Crystal & Space group & System & Theory & Remark & Result \\
\hline
TiZrPb2O6 & R3m, no. 160 & Na_Zr defect & HSE06 & this charge state isn't settled & d_NN(Na–O) at q = +2 2.17 Å; off-center distance of the Na dopant, charge state +2 0.17 Å; d_NN(Na–O) at q = +1 2.21 Å; off-center distance of the Na dopant, charge state +1 0.11 Å; d_NN(Na–O) at q = 0 2.13 Å; off-center distance of the Na dopant, charge state 0 0.23 Å \\
ZrHfO4 & P21, no. 4 & Na_i defect, an ordered alloy & HSE06 & - & d_NN(Na–O) at q = +1 2.00 Å; d_NN(Na–O) at q = 0 2.02 Å \\
alpha-Ga2O3 & R-3c & interstitial Na & HSE06 & - & d_NN(Na–O) at q = +1 2.10 Å \\
GaInZnO4 & R3m, no. 160 & Na_i defect & DD-RSH-CAM & - & d_NN(Na–O) at q = +1 2.16 Å \\
baddeleyite (ZrO2) & - & Na_Zr defect & r2SCAN & this charge state isn't settled & d_NN(Na–O) at q = +1 2.05 Å; off-center distance of the Na dopant, charge state +1 0.67 Å; d_NN(Na–O) at q = -1 2.19 Å; off-center distance of the Na dopant, charge state -1 0.21 Å \\
cuprite Cu2O & - & Na_i defect & HSE06 & this charge state isn't settled & d_NN(Na–O) at q = -1 2.24 Å \\
bixbyite In2O3 & - & Na_In defect, on the 24d site with 6 O neighbours at a mean 2.19 Å & HSE06 & - & d_NN(Na–O) at q = +2 2.17 Å; off-center distance of the Na dopant, charge state +2 0.32 Å; d_NN(Na–O) at q = +1 2.19 Å; off-center distance of the Na dopant, charge state +1 0.34 Å; d_NN(Na–O) at q = 0 2.23 Å; off-center distance of the Na dopant, charge state 0 0.21 Å \\
tetragonal perovskite TiBaO3 & - & Na_Ba defect & DD-RSH-CAM & the perfect host is probably unstable at 0 K & d_NN(Na–O) at q = +1 2.29 Å; off-center distance of the Na dopant, charge state +1 0.25 Å; d_NN(Na–O) at q = -1 2.46 Å; off-center distance of the Na dopant, charge state -1 0.40 Å \\